Calculated properties

At the HSE06 hybrid DFT level, NaKRbF3 (Imm2) shows a V/N of 20.0 Å³ per atom.
According to PET-OMat-S (machine-learned potential), PdPt4MgSb (P4/mmm) (remark: without LO-TO splitting) has a maximum zone-center phonon frequency (no LO-TO splitting) of 254 cm^-1.